Calculated properties

SevenNet-l3i5 (machine-learned potential) predicts that Pd2LiBi [Fm-3m] has a volume of 18 Å³/atom.